Simulation summary

* tetragonal Cu9Al2Ge in #123, Sb_Ge, substitution level 1/4: DFT-r2SCAN ΔE_sub 0.57 eV
* Rb2ZrCl6 in I4/m: DFT-r2SCAN C44 7.52 GPa, Poisson's ratio (Voigt–Reuss–Hill average) 0.283, longitudinal sound velocity vl (polycrystalline) 2.692 km s⁻¹, shear sound speed (polycrystalline) 1.482 km s⁻¹, Debye temperature from elastic wave velocities 158.8 K
* Ta2WC3 in I4/mmm: MACE-MPA-0 (machine-learned potential) formation energy per atom -0.38 eV per atom
* triclinic Hf3Ta3NbC7 in #1: DFT-r2SCAN cell length a 3.209 Å, unit-cell parameter b 5.552 Å, cell parameter along the c axis 9.612 Å
* cubic TiRuIrAl in #216, (110) facet, 12.8 Å thick layer: r²SCAN+SOC surface energy γ 2.82 J/m^2
* Ti2HgBr4 in C2/m, (010) surface, 6.9 Å film: MS0 conduction band minimum below the vacuum level 3.75 eV
* CaHgI2 in R-3m: N12 reciprocal of the direction-averaged inverse hole effective mass 2.510 mₑ
* tetragonal Sc3Si2 in #127, neutral V_Sc (4-fold site), Sc-rich environment, 30 atoms per supercell: DFT-r2SCAN E_form 2.52 eV
* orthorhombic ordered GaP0.4As0.2Sb0.4 in #44: DFT-PBEsol (remark: without LO-TO splitting) maximum zone-center phonon frequency (no LO-TO splitting) 340 1/cm
* monoclinic PtPdSe4 in #12, isolated sheet, 2-layer slab: r²SCAN+D3(BJ) electronic DOS in a window of about ±0.2 eV centered on the Fermi energy 0.198 states/eV per atom
* tetragonal DyNi2Ge2 in #139, (100) facet, 4.0 Å thick layer: DFT-PBEsol total magnetic moment per atom 0.95 μB/atom
* orthorhombic NbRu3Ni2Al4 in #38, (010) facet, 6.3 Å thick layer: DFT-PBEsol surface energy γ 2.29 J/m^2
* rhombohedral AlSnS2 in #166, (11-20) facet, 3.5 Å thick layer: DFT-PBEsol electronic DOS in a window of about ±0.2 eV centered on the Fermi energy 0.216 states/eV per atom
* Sr2SnO4 in P42/ncm, Ga substituting for Sn, 1 in 4: BLYP net magnetic moment of the simulation cell (spin only) 1 μ_B, largest local spin magnetic moment μ_spin 0.206 μ_B
* orthorhombic Ta5W6Mo in #71, neutral V_W (next to 2 Mo and 6 Ta), 24-atom host supercell, chemical potentials taken from the elemental phases: PET-MAD-S 1.6 (machine-learned potential) E_form 2.66 eV
* rhombohedral ordered Ga0.8Al0.2As0.8Sb0.2 in #160: DFT-HSE06 theoretical minimum direct energy gap 0.446 eV
* trigonal KMnVF6 in #149, (11-20) facet, 5.5 Å thick layer: DFT-HSE06 theoretical band gap 4.21 eV
* monoclinic Sc2CrC2 in #12: MACE-MPA-0 (machine-learned potential) lowest optical phonon frequency at Γ (imaginary shown as negative) 116.3 1/cm
* monoclinic Ag2HgSnSSe3 in #8, Ga_Hg, substitution level 1/4: DFT-r2SCAN cell length a 8.251 Å, unit-cell parameter b 8.503 Å, cell parameter along the c axis 7.400 Å, average nearest-neighbor distance at the 4-coordinate dopant site 2.421 Å, change in average atomic volume -0.956 %
* monoclinic Ba4Sr2Ca3 in #12: DFT-PBEsol cell volume per atom 50.5 Å3/atom
* ScNbGe, (001)-oriented film, approximately 7 Å thick, indexed in the ordered unit cell, with As on the outermost Sc sites: DFT-r2SCAN electronic DOS in a window of about ±0.2 eV centered on the Fermi energy 0.286 states/eV per atom
* LaRu2B2 in Fddd, (010) surface, 6.8 Å film: DFT-HSE06 (remark: doubtful: it includes the strain energy of another functional's geometry) surface energy γ 2.14 J/m^2
* tetragonal Co3Ni2Si10 in #139, Zn_Si (site 1 of 3), 5% Zn doping: DFT-HSE06 electronic DOS in a window of about ±0.4 eV centered on the Fermi energy 0.212 states/eV per atom
* tetragonal InTe in I4/mcm, Pd substituting for In (4-fold site), 1 in 16: DFT-r2SCAN cell length a 8.410 Å, cell parameter along the c axis 7.258 Å, average nearest-neighbor distance at the 4-coordinate dopant site 2.701 Å, change in average atomic volume -3.433 %
* Ta4Ga2N in Pbam, (010) surface, 14.7 Å film: HSEsol+SOC (remark: doubtful: it includes the strain energy of another functional's geometry) surface energy γ 3.14 J/m^2
* trigonal FeNiAs in #157, neutral V_Fe, 27-atom host supercell, chemical potentials taken from the elemental phases: DFT-r2SCAN (remark: not the ground state) E_form -0.61 eV
* orthorhombic SnGe6S5Te2 in #44: DFT-PBEsol cell volume per atom 22.3 Å3/atom
* monoclinic YCuW2O8 in #13: DFT-HSE06 theoretical width of the largest electronic gap close to EF 2.438 eV, theoretical E_LUMO − E_HOMO 2.438 eV
* orthorhombic RhPt5In2 in #55, neutral Pt_Rh, 32-atom supercell: MS-PBEl electronic DOS in a window of about ±0.4 eV centered on the Fermi energy 0.704 states/eV per atom
* SrTa2Nb2O6 in P4/mmm, neutral O vacancy (4-fold site), 33-atom cell, from the pure elements: DFT-r2SCAN E_form 6.60 eV
* triclinic CuNb2O6 in #2, (100) facet, 10.9 Å thick layer: DFT-r2SCAN (remark: not the ground state) surface energy γ 0.81 J/m^2
* monoclinic Hf2TaS4Se2 in #12, isolated sheet, 3-layer slab: rVV10 vacuum work function 5.30 eV